First-principles data

We ran SevenNet-0+D3(BJ) (machine-learned potential) on MgInAlO4 (Imma) (+2% uniaxial strain along [001], other dimensions held) and found that its energy relative to the unstrained structure is 3.258 meV per atom and its applied uniaxial stress (σ > 0 for tension) is 4.583 GPa.
When In5Ga3N8 (P-4) (+0.5% biaxial strain in the (001) plane) is calculated with GFN1-xTB (tight binding), the energy relative to the unstrained structure is 0.271 meV per atom and the average in-plane normal stress (+ tensile, − compressive) is 0.556 GPa.
We ran AM05 on Cd4S3Se (Amm2) (uniaxial strain ∥ [010]: +1.5%) and found that its energy relative to the unstrained structure is 0.853 meV per atom and its applied uniaxial stress (σ > 0 for tension) is 0.697 GPa.
We ran PBE on AlInGa6Sb6As2 (Imm2) (uniaxial strain ∥ [010]: -1.6%) and found that its energy relative to the unstrained structure is 1.615 meV per atom and its applied uniaxial stress (σ > 0 for tension) is -1.149 GPa.
When Au2BiScO4 (P-3m1) (under biaxial strain of -0.75% in the (0001) plane) is calculated with SevenNet-l3i5 (machine-learned potential), the energy relative to the unstrained structure is 0.633 meV per atom and the average in-plane normal stress (+ tensile, − compressive) is -0.839 GPa.
When rutile HfO2 (P42/mnm) (-1% biaxial strain in the (001) plane) is calculated with PET-MAD-S 1.6+D3(BJ) (machine-learned potential), the energy relative to the unstrained structure is 2.963 meV per atom and the average in-plane normal stress (+ tensile, − compressive) is -3.871 GPa.
We ran PBEsol on BaSrHf2O6 (P4/mmm) (+0.8% uniaxial strain along [100]) and found that its energy relative to the unstrained structure is 0.827 meV per atom and its applied uniaxial stress (σ > 0 for tension) is 2.526 GPa.
When Ag5CuSn2 (Pmm2) (biaxially strained by +3% in the (001) plane, cell otherwise fixed) is calculated with PBEsol (remark: doubtful), the energy relative to the unstrained structure is 19.70 meV per atom.
We ran r2SCAN on Li2ZnSnS4 (I-42m) (uniaxial strain ∥ [100]: +0.75%) and found that its energy relative to the unstrained structure is 0.103 meV per atom and its applied uniaxial stress (σ > 0 for tension) is 0.227 GPa.
When HfZrN2 (P4/nmm) (under biaxial strain of -2.4% in the (110) plane) is calculated with PET-MAD-S 1.6 (machine-learned potential), the energy relative to the unstrained structure is 25.80 meV per atom and the average in-plane normal stress (+ tensile, − compressive) is -15.49 GPa.
When BaB2ZrO6 (R-3) (under biaxial strain of -1% in the (0001) plane) is calculated with PBEsol, the energy relative to the unstrained structure is 1.695 meV per atom and the average in-plane normal stress (+ tensile, − compressive) is -1.966 GPa.
We ran PBE on GaAlN2 (P3m1) (uniaxial strain ∥ [0001]: -0.75%) and found that its energy relative to the unstrained structure is 0.676 meV per atom and its applied uniaxial stress (σ > 0 for tension) is -2.496 GPa.
We ran LDA on GeSnS3Se (P3m1) (under biaxial strain of -1.5% in the (0001) plane) and found that its energy relative to the unstrained structure is 4.964 meV per atom and its average in-plane normal stress (+ tensile, − compressive) is -2.502 GPa.
When Ga-II (I-43d) (under uniaxial strain of +3% in the [110] direction, other dimensions fixed) is calculated with PET-OMat-S (machine-learned potential), the energy relative to the unstrained structure is -0.615 meV per atom and the applied uniaxial stress (σ > 0 for tension) is 0.545 GPa.
We ran SevenNet-0 (machine-learned potential) on Cu2TlSe2O10 (C2/m) (under biaxial strain of -3% in the (001) plane) (remark: doubtful: it relaxed to a cell whose proportions differ from the given one's by over 8%) and found that its energy relative to the unstrained structure is 3.961 meV per atom and its average in-plane normal stress (+ tensile, − compressive) is -1.275 GPa.
We ran EAM (force field) on TiFe3Co2 (Cmmm) (under biaxial strain of -2% in the (010) plane) and found that its energy relative to the unstrained structure is 10.38 meV per atom and its average in-plane normal stress (+ tensile, − compressive) is -7.189 GPa.